DFT results

MoS2, Sb substituting for S in a sheet, 12.5% Sb by HSE03 → theoretical widest band gap in the vicinity of the Fermi level 1.374 eV, theoretical energy separation between the highest filled and lowest empty states 0.000 eV, total spin moment m_s of the cell 0.999 μB, maximum site-projected spin moment 0.150 μB
MgCdSSe [Pmm2] by HSE → theoretical widest band gap in the vicinity of the Fermi level 2.700 eV, theoretical energy separation between the highest filled and lowest empty states 2.700 eV